DFT results

Q: What does r²SCAN give for W_In near the a-HfO₂/a-In₃GaZn₂O₈ interface (distance to interface 2 = 0.7 Å, in a-In₃GaZn₂O₈, O coordination number 6) (remark: one site in one model; shallow levels aren't counted; includes a wider rearrangement of the stack)?
A: The stable charge across the gap of amorphous In3GaZn2O8 is 3 e.

Task: estimate the TASK result for Zn on Al's site near the interface of amorphous Al2O3 on amorphous In3GaZn2O8 (2.3 Å into the amorphous Al2O3 from interface 2, at a site bonded to 4 O) (remark: one site in one model; shallow levels aren't counted).
Answer: stable charge across the gap of amorphous In3GaZn2O8 -1 e